compound, symmetry, case, experiment, functional, remark, result
Cd3SiO5, P4/nmm, -, -, hybrid DFT (HSE06), -, calculated least direct gap 2.54 eV; calculated band gap with spin-orbit coupling 2.54 eV
NaOCN, R3m, -, -, r²SCAN+rVV10, -, calculated band gap 4.9 eV
Ti5Ga3 intermetallic, I4/mcm, (101) facet, -, DFT (r2SCAN), -, work function 3.9 eV
barium tantalum vanadium oxide (BaTa2V2O11), R-3m, -, -, r²SCAN+U, -, density 5.13 g/cm³; energy above competing phases -20 meV/atom
gallium tantalum oxide (GaTaO4), Pnc2, -, -, DFT (r2SCAN), -, formation energy -2.7 eV per atom
hafnium zirconium oxide (HfZrO4), P-1, start: r²SCAN, -, G0W0 from r²SCAN, -, least direct gap by G0W0 from r2SCAN 5.86 eV; excess of the least direct gap over the band gap by G0W0 from r2SCAN 0.06 eV
nickel indium telluride (Ni6InTe2), I4mm, -, -, DFT (LDA), -, bulk modulus 141 GPa
BaMnAsF, P4/nmm, -, -, "r²SCAN+rVV10, with faces that a learned potential relaxed and DFT didn't", -, "formation energy of a 5 nm particle, from slabs that a learned potential relaxed and DFT didn't -2.124 eV per atom"
lanthanum bismuth selenide (La3BiSe6), Pnnm, -, -, r²SCAN+rVV10, -, volume 28 Å³ per atom
merenskyite (PdTe2), -, -, -, r²SCAN+rVV10, -, calculated excess of a free layer's least direct gap over its band gap 0.56 eV; depth of a free layer's highest filled level below the vacuum's 4.73 eV; step in the vacuum level across a free layer 0.00 eV; calculated excess of a free layer's band gap over the crystal's 0.23 eV; net moment of a free layer 0 μB per nm²
hafnium titanium carbide (HfTi5C4), C2/m, interstitial Fe, -, DFT (r2SCAN), -, binding energy of one added Fe atom -2.20 eV; volume that one added Fe atom takes up 7.3 Å³; change of the cell's net moment with one Fe atom added 0.25 μB
Rb2Pb2O3, I213, -, -, r²SCAN+rVV10, -, net magnetic moment 0.0 μB per atom
mercury cadmium palladium oxide (Hg8Cd7PdO16), C2/m, (20-1) facet, -, DFT (r2SCAN), may be polar, surface energy 0.4 J/m²
bismuth gallium oxide (Bi2Ga4O9), Pbam, -, -, an optimally tuned hybrid (PBE-based), -, tuned share of exact exchange at short range 27.7 %; spread of the Wannier function that it's tuned on 1.12 Å²
LiNiSbO4, Imma, -, -, r²SCAN+U, -, largest atomic moment 1.69 μB; magnetisation 0.00 T; lead of parallel spins over the best other order -5 meV per magnetic atom
cesium bismuth mercury telluride (CsBiHgTe3), Cmcm, -, -, hybrid DFT (HSE06), -, calculated band gap 1.1 eV
Hg2SiO4, Pbcn, -, "Hg2SiO4 (phase not stated): refractive index = 1.89 (at 589 nm, middle principal value)", "r²SCAN, of the electrons alone, at long wavelengths", -, birefringence 0.182; refractive index 1.947
α-PbO2-type GeO2, -, -, "GeO2 (amorphous, glass): density = 3.65 g/cm³", DFT-PBEsol, -, density 6.27 g/cm³; energy above competing phases 33 meV/atom
Tl5Nb2S4Br9, Immm, (111) facet, -, r²SCAN+rVV10, -, surface energy 0.3 J/m²
LuMn2Ge2, I4/mmm, -, -, DFT (r2SCAN), -, formation energy -0.5 eV per atom
SrHg2In2 intermetallic, I4/mmm, -, -, r²SCAN+rVV10, -, volume 27 Å³ per atom
HfNi12Ga3 intermetallic, P4/mmm, -, -, DFT (r2SCAN), the magnetic order is undecided, net magnetic moment 0.2 μB per atom
Ti4WC4N, R-3m, (10-110) facet, -, "BEEF-vdW, on RPBE's structures", -, adsorption energy of H by BEEF-vdW -0.06 eV
PbCN2, Pnma, -, -, r²SCAN+rVV10, -, formation energy 0.0 eV per atom
lithium barium phosphide (LiBaP), P63/mmc, -, -, hybrid DFT (HSE06), -, calculated least direct gap 1.69 eV; calculated band gap with spin-orbit coupling 1.65 eV
Gd7ScNb8O32, C2, -, -, DFT (r2SCAN), -, bulk modulus 147 GPa
PtB, R-3m, -, -, DFT-PBEsol, -, bulk modulus 219 GPa
lutetium cadmium selenide (Lu2CdSe4), Fd-3m, -, -, hybrid DFT (HSE06), -, calculated least direct gap 1.52 eV; calculated band gap with spin-orbit coupling 1.35 eV
Ba3(BO3)(PO4), P63mc, -, -, DFT (r2SCAN), -, net magnetic moment 0.0 μB per atom
thulium ruthenium silicide (TmRuSi), Pnma, (101) facet, -, "PET-MAD, on structures that it relaxed and DFT didn't", "on (101), nearest to Ru and Tm", "barrier to splitting adsorbed H2O by a learned potential, which relaxed the structures 0.04 eV; transition-state energy for splitting H2O by a learned potential, which relaxed the structures -0.94 eV; energy of H2O's fragments side by side by a learned potential, which relaxed the structures -2.57 eV"
titanium tin oxide (TiSn9O20), C2/m, -, -, DFT (r2SCAN), -, volume 12 Å³ per atom
ErAsSe, Pnma, -, -, r²SCAN+rVV10, -, bulk modulus 87 GPa